Formula & Symmetry & Method & Result \\
\hline
NiPd2Te2 & Ibam & r2SCAN meta-GGA & ⟨q$_{Bader}$⟩(Ni) 0.03 e; ⟨q$_{Bader}$⟩(Pd) -0.12 e; ⟨q$_{Bader}$⟩(Te) 0.10 e \\
TmPd2Ge & #62 & r2SCAN meta-GGA & ⟨q$_{Bader}$⟩(Tm) 1.70 e; ⟨q$_{Bader}$⟩(Pd) -0.78 e; ⟨q$_{Bader}$⟩(Ge) -0.15 e \\